Calculated properties

At the r2SCAN meta-GGA level, La2Pt5Zn5 (space group Pmmm) shows an a-axis length of 4.270 Å, a unit cell dimension b of 5.366 Å and a c-axis length of 9.513 Å.